First-principles data

scalar-relativistic r2SCAN predicts that the Si–Ta pair (neutral atoms, isolated) (lowest-lying state found, unrestricted orbitals) has a 2M_S at R = 2.2 Å of 3.
scalar-relativistic r2SCAN predicts that an isolated atom of lithium (most stable state found in spin-polarized calculations) has a net number of unpaired spins of 1 and a highest occupied orbital energy of -3.26 eV.
scalar-relativistic r2SCAN predicts that an isolated pair of neutral O and Cs atoms (lowest electronic state found, spin-unrestricted) has a 2M_S at R = 0.2 Å of 3, a 2M_S at R = 0.25 Å of 3, a 2M_S at R = 0.3 Å of 1, a 2M_S at R = 0.35 Å of 1, a 2M_S at R = 0.4 Å of 1 and a 2M_S at R = 0.45 Å of 1.
scalar-relativistic r2SCAN predicts that the F–Fe pair (neutral atoms, isolated) (lowest-lying state found, unrestricted orbitals) has a 2M_S at R = 0.9 Å of 3, a 2M_S at R = 1 Å of 3, a 2M_S at R = 1.1 Å of 3, a 2M_S at R = 1.2 Å of 3, a 2M_S at R = 1.3 Å of 3 and a 2M_S at R = 1.4 Å of 3.
scalar-relativistic r2SCAN gives an isolated pair of neutral Cr and Se atoms (lowest electronic state found, spin-unrestricted) a 2M_S at R = 0.6 Å of 0.00, a 2M_S at R = 0.7 Å of 2, a 2M_S at R = 0.8 Å of 2, a 2M_S at R = 0.9 Å of 2, a 2M_S at R = 1 Å of 4 and a 2M_S at R = 1.1 Å of 6.
scalar-relativistic r2SCAN gives the Cu–Pt pair (neutral atoms, isolated) (lowest-lying state found, unrestricted orbitals) a 2M_S at R = 0.8 Å of 1, a 2M_S at R = 0.9 Å of 1, a 2M_S at R = 1 Å of 1, a 2M_S at R = 1.1 Å of 1, a 2M_S at R = 1.2 Å of 1 and a 2M_S at R = 1.3 Å of 1.
scalar-relativistic r2SCAN gives an isolated pair of neutral Mg and Y atoms (lowest electronic state found, spin-unrestricted) a 2M_S at R = 2.4 Å of 3, a 2M_S at R = 2.6 Å of 3 and a 2M_S at R = 2.8 Å of 3.
scalar-relativistic r2SCAN gives an isolated pair of neutral Sb and Pt atoms (lowest electronic state found, spin-unrestricted) a 2M_S at R = 1 Å of 1, a 2M_S at R = 1.1 Å of 1, a 2M_S at R = 1.2 Å of 3, a 2M_S at R = 1.3 Å of 3, a 2M_S at R = 1.4 Å of 1 and a 2M_S at R = 1.5 Å of 1.
scalar-relativistic PBE0 predicts that the Mn–As pair (neutral atoms, isolated) (lowest-lying state found, unrestricted orbitals) (remark: unlike r2SCAN's) has a 2M_S at R = 1.3 Å of 4, a 2M_S at R = 1.4 Å of 2, a 2M_S at R = 1.5 Å of 2 and a 2M_S at R = 1.6 Å of 2.
scalar-relativistic r2SCAN gives the Ne–Ni pair (neutral atoms, isolated) (lowest-lying state found, unrestricted orbitals) a 2M_S at R = 0.45 Å of 0.00, a 2M_S at R = 0.5 Å of 0.00, a 2M_S at R = 0.6 Å of 0.00, a 2M_S at R = 0.7 Å of 0.00, a 2M_S at R = 0.8 Å of 0.00 and a 2M_S at R = 0.9 Å of 0.00.
scalar-relativistic MP2 predicts that an isolated pair of neutral Co and Mo atoms (lowest electronic state found, spin-unrestricted) (remark: unlike r2SCAN's) has a 2M_S at R = 0.6 Å of 3, a 2M_S at R = 1.4 Å of 1, a 2M_S at R = 1.5 Å of 1 and a 2M_S at R = 1.6 Å of 1.
scalar-relativistic CCSD(T) predicts that the Br–Pb pair (neutral atoms, isolated) (lowest-lying state found, unrestricted orbitals) (remark: unlike r2SCAN's) has a 2M_S at R = 0.7 Å of 1.
scalar-relativistic r2SCAN predicts that an isolated pair of neutral Bi atoms (lowest electronic state found, spin-unrestricted) has a 2M_S at R = 2 Å of 0.00, a 2M_S at R = 2.2 Å of 0.00 and a 2M_S at R = 2.4 Å of 0.00.
scalar-relativistic CCSD(T) gives the He–La pair (neutral atoms, isolated) (lowest-lying state found, unrestricted orbitals) (remark: unlike r2SCAN's) a 2M_S at R = 1.4 Å of 1, a 2M_S at R = 1.5 Å of 1, a 2M_S at R = 1.6 Å of 1, a 2M_S at R = 1.8 Å of 1, a 2M_S at R = 2 Å of 1 and a 2M_S at R = 2.2 Å of 1.
scalar-relativistic MP2 predicts that the Sr–Bi pair (neutral atoms, isolated) (lowest-lying state found, unrestricted orbitals) (remark: unlike r2SCAN's) has a 2M_S at R = 0.45 Å of 7.
scalar-relativistic r2SCAN gives an isolated pair of neutral Ne atoms (lowest electronic state found, spin-unrestricted) (remark: spin-contaminated, so the true ground state's may differ) a 2M_S at R = 0.125 Å of 0.00.
scalar-relativistic r2SCAN predicts that the Sr–Os pair (neutral atoms, isolated) (lowest-lying state found, unrestricted orbitals) has a 2M_S at R = 0.8 Å of 0.00, a 2M_S at R = 0.9 Å of 0.00, a 2M_S at R = 1 Å of 0.00, a 2M_S at R = 1.1 Å of 0.00, a 2M_S at R = 1.2 Å of 0.00 and a 2M_S at R = 1.3 Å of 0.00.
scalar-relativistic PBE0 gives an isolated pair of neutral Ca and Nb atoms (lowest electronic state found, spin-unrestricted) (remark: unlike r2SCAN's) a 2M_S at R = 0.25 Å of 1 and a 2M_S at R = 1.8 Å of 1.
scalar-relativistic MP2 gives the Tc–Ta pair (neutral atoms, isolated) (lowest-lying state found, unrestricted orbitals) (remark: less sure, as one determinant describes the pair poorly; unlike r2SCAN's) a 2M_S at R = 2 Å of 2.
scalar-relativistic r2SCAN gives an isolated pair of neutral Ti and Tl atoms (lowest electronic state found, spin-unrestricted) a 2M_S at R = 0.3 Å of 1, a 2M_S at R = 0.35 Å of 1, a 2M_S at R = 0.4 Å of 1, a 2M_S at R = 0.45 Å of 3, a 2M_S at R = 0.5 Å of 3 and a 2M_S at R = 0.6 Å of 1.
scalar-relativistic r2SCAN predicts that the Ar–Ti pair (neutral atoms, isolated) (lowest-lying state found, unrestricted orbitals) has a 2M_S at R = 1.1 Å of 6, a 2M_S at R = 1.2 Å of 2, a 2M_S at R = 1.3 Å of 2, a 2M_S at R = 1.4 Å of 2, a 2M_S at R = 1.5 Å of 2 and a 2M_S at R = 1.6 Å of 2.
scalar-relativistic r2SCAN predicts that the Y–Pb pair (neutral atoms, isolated) (lowest-lying state found, unrestricted orbitals) has a 2M_S at R = 1.5 Å of 1, a 2M_S at R = 1.6 Å of 1, a 2M_S at R = 1.8 Å of 1, a 2M_S at R = 2 Å of 1 and a 2M_S at R = 2.2 Å of 1.
scalar-relativistic Hartree-Fock gives an isolated pair of neutral N and Fe atoms (lowest electronic state found, spin-unrestricted) (remark: unlike r2SCAN's) a 2M_S at R = 0.2 Å of 3, a 2M_S at R = 0.25 Å of 3, a 2M_S at R = 0.3 Å of 3, a 2M_S at R = 1.1 Å of 3, a 2M_S at R = 1.2 Å of 5 and a 2M_S at R = 1.3 Å of 5.
scalar-relativistic MP2 gives an isolated pair of neutral W and Tl atoms (lowest electronic state found, spin-unrestricted) (remark: less sure, as one determinant describes the pair poorly; unlike r2SCAN's) a 2M_S at R = 2 Å of 1.
scalar-relativistic ωB97M-V predicts that the S–Pb pair (neutral atoms, isolated) (lowest-lying state found, unrestricted orbitals) (remark: unlike r2SCAN's) has a 2M_S at R = 0.45 Å of 2 and a 2M_S at R = 0.6 Å of 0.00.
scalar-relativistic Hartree-Fock predicts that the S–Hf pair (neutral atoms, isolated) (lowest-lying state found, unrestricted orbitals) (remark: unlike r2SCAN's) has a 2M_S at R = 0.25 Å of 2, a 2M_S at R = 1 Å of 4, a 2M_S at R = 1.1 Å of 4 and a 2M_S at R = 1.3 Å of 4.
scalar-relativistic r2SCAN gives the H–Na pair (neutral atoms, isolated) (lowest-lying state found, unrestricted orbitals) a 2M_S at R = 0.25 Å of 0.00, a 2M_S at R = 0.3 Å of 0.00, a 2M_S at R = 0.35 Å of 0.00, a 2M_S at R = 0.4 Å of 0.00, a 2M_S at R = 0.45 Å of 0.00 and a 2M_S at R = 0.5 Å of 0.00.
scalar-relativistic r2SCAN predicts that the Cr–Nb pair (neutral atoms, isolated) (lowest-lying state found, unrestricted orbitals) has a 2M_S at R = 1.2 Å of 1, a 2M_S at R = 1.3 Å of 1, a 2M_S at R = 1.4 Å of 1, a 2M_S at R = 1.5 Å of 1 and a 2M_S at R = 1.6 Å of 1.
scalar-relativistic ωB97M-V predicts that the Ne–Rh pair (neutral atoms, isolated) (lowest-lying state found, unrestricted orbitals) (remark: unlike r2SCAN's) has a 2M_S at R = 2 Å of 1, a 2M_S at R = 2.2 Å of 1, a 2M_S at R = 2.4 Å of 1 and a 2M_S at R = 2.8 Å of 1.
scalar-relativistic r2SCAN predicts that the Ge–Au pair (neutral atoms, isolated) (lowest-lying state found, unrestricted orbitals) has a 2M_S at R = 1.5 Å of 1, a 2M_S at R = 1.6 Å of 1, a 2M_S at R = 1.8 Å of 1, a 2M_S at R = 2 Å of 1 and a 2M_S at R = 2.2 Å of 1.
scalar-relativistic r2SCAN predicts that the Ga–Zr pair (neutral atoms, isolated) (lowest-lying state found, unrestricted orbitals) has a 2M_S at R = 0.3 Å of 3, a 2M_S at R = 0.35 Å of 1, a 2M_S at R = 0.4 Å of 1, a 2M_S at R = 0.45 Å of 1, a 2M_S at R = 0.5 Å of 1 and a 2M_S at R = 0.6 Å of 3.
scalar-relativistic CCSD(T) gives an isolated pair of neutral Br and Mo atoms (lowest electronic state found, spin-unrestricted) (remark: unlike r2SCAN's) a 2M_S at R = 1 Å of 1, a 2M_S at R = 1.5 Å of 1 and a 2M_S at R = 1.6 Å of 3.